When Ga1 Sc3 Zn1 (space group Cmcm, orthorhombic) is calculated with r²SCAN, the quadrupole coupling size (Ga) is 1.55 MHz and the highest NQR line (Ga) is 0.784 MHz.
When Hf2 Ru1 Ti1 (space group P4/mmm, tetragonal) is calculated with r²SCAN, the interband ε2 (3 eV) is 15 and the interband ε2 (5 eV) is 12.
When Pt7 Sb2 Y1 (space group I4/mmm, tetragonal) is calculated with r²SCAN, the resistivity times mean free path along worst axis is 19.8 ×10⁻¹⁶ Ω m².
When Ba2 F12 Sr1 Zn3 (space group R-3m, rhombohedral) is calculated with r²SCAN, the volume is 14.5 Å³ per atom.
When Bi2 Co1 Hf2 Rh1 (space group Pm, monoclinic) is calculated with r²SCAN, the hole mass (along b) is 0.38 m_e, the hole mass (at 4° from a) is 0.52 m_e and the hole mass (at 4° from the normal to the ab plane) is 2.4 m_e.
We ran r²SCAN on Ga12 Pd1 Tb4 (space group Im-3m, cubic) and found that its formation energy is -0.66 eV per atom.
We ran r²SCAN on La2Ni4PdAs3 (space group P-4m2) and found that its plasma frequency is 3.02 eV, its rms Fermi velocity is 2.97 ×10⁵ m/s, its resistivity times mean free path is 17.4 ×10⁻¹⁶ Ω m², its lowest plasma frequency is 1.65 eV, its highest plasma frequency is 3.51 eV and its resistivity times mean free path along best axis is 13.2 ×10⁻¹⁶ Ω m².
We ran r²SCAN+rVV10 on C6H4Cl2CoN2 (space group Pnma) (remark: elastically unstable) and found that its elastic constant (C44) is -0.9 GPa, its elastic constant (C55) is 14.8 GPa and its elastic constant (C66) is 0.7 GPa.
We ran r²SCAN+U+rVV10 on RbKCo2Br6 (space group C2/c) and found that its field gradient Vzz (Rb) is -2.31 ×10²¹ V/m², its field gradient's asymmetry (Rb) is 0.98, its quadrupole coupling size (Rb) is 7.46 MHz, its highest NQR line (Rb) is 4.29 MHz, its field gradient Vzz (K) is -0.63 ×10²¹ V/m² and its field gradient's asymmetry (K) is 0.13.
We ran r²SCAN on Au2 Mg1 Sn1 (space group Pm, monoclinic) and found that its unscreened plasma energy of free electrons is 6.87 eV, its least unscreened plasma energy over polarisations is 6.44 eV, its lowest plasmon is 11.19 eV, its plasmonic quality −ε1/ε2 at 633 nm is 1.0, its sunlight absorbed by an opaque piece is 22 % and its daylight through a 10 nm film is 20 %.
When Al2 Fe1 Pd8 (space group C2/m, monoclinic) is calculated with r²SCAN, the net magnetic moment is 0.35 μB per atom.
When Hf1 Ir1 Mg1 Pd1 (space group F-43m, cubic) is calculated with r²SCAN, the bulk modulus is 169 GPa.
We ran r²SCAN on Fe4 Ir1 V1 (space group F-43m, cubic) and found that its net magnetic moment is 1.43 μB per atom.
When HfZrNb2Ge2 (space group I4mm) is calculated with r²SCAN, the nearest neighbours (Nb–Nb) is 2.73 Å, the nearest neighbours (Zr–Ge) is 2.78 Å and the nearest neighbours (Hf–Ge) is 2.79 Å.
We ran r²SCAN+rVV10 on C<sub>20</sub>H<sub>28</sub>Ag<sub>2</sub>N<sub>4</sub>O<sub>10</sub>S<sub>2</sub> (space group P-1, triclinic) and found that its gap slope with pressure is -94.8 meV/GPa, its calculated gap slope with log volume is 1.43 eV, its calculated least direct gap slope with log volume is 1.89 eV and its hydrostatic bulk modulus is 15.1 GPa.
We ran r²SCAN on Ag1 La5 Pb3 (space group P6<sub>3</sub>/mcm, hexagonal) and found that its shear modulus is 26.2 GPa, its Young's modulus is 67.0 GPa, its Poisson ratio is 0.28, its density is 8.06 g/cm³, its hydrostatic bulk modulus is 49.3 GPa and its universal anisotropy index is 0.11.
When Au4 La2 Mg1 Zn3 (space group P-4m2, tetragonal) is calculated with r²SCAN, the mean Bader basin volume (La) is 23.0 Å³, the mean Bader basin volume (Mg) is 6.8 Å³, the mean Bader basin volume (Au) is 28.0 Å³ and the mean Bader basin volume (Zn) is 15.7 Å³.
When Bi1 Ca2 In1 N1 (space group P4/mmm, tetragonal) is calculated with r²SCAN, the field gradient Vzz (N) is 8.49 ×10²¹ V/m², the field gradient's asymmetry (N) is 0.00, the quadrupole coupling size (N) is 4.20 MHz and the highest NQR line (N) is 3.15 MHz.
When Cl6 Cs1 Ge1 V1 (space group P312, trigonal) is calculated with r²SCAN+U+rVV10, the magnetisation is 0.082 T.
When quadruple perovskite HoCu3Fe4O12 is calculated with r²SCAN+U, the bulk over shear modulus is 2.08, the longitudinal sound speed is 7.36 km/s, the transverse sound speed is 3.99 km/s, the mean sound speed is 4.45 km/s, the Debye temperature is 616 K and the minimum lattice thermal conductivity is 1.8 W/(m K).
We ran r²SCAN on Cr1 Pd2 (space group Pnma, orthorhombic) and found that its plasma frequency is 2.95 eV, its rms Fermi velocity is 2.19 ×10⁵ m/s, its resistivity times mean free path is 14.3 ×10⁻¹⁶ Ω m², its lowest plasma frequency is 2.53 eV, its highest plasma frequency is 3.18 eV and its resistivity times mean free path along best axis is 12.7 ×10⁻¹⁶ Ω m².
We ran r²SCAN on Ir1 N3 Sr3 (space group P6<sub>3</sub>/m, hexagonal) and found that its quadrupole coupling size (N) is 1.77 MHz and its highest NQR line (N) is 1.41 MHz.
When Co4 P2 Sc1 (space group P4<sub>2</sub>/mnm, tetragonal) is calculated with r²SCAN, the shear modulus is 103 GPa, the Young's modulus is 263 GPa, the Poisson ratio is 0.27, the density is 6.84 g/cm³, the hydrostatic bulk modulus is 190 GPa and the universal anisotropy index is 0.22.
We ran r²SCAN on La3 N6 Pa1 Sr2 (space group C2/m, monoclinic) and found that its mean electron effective mass is 0.66 electron masses.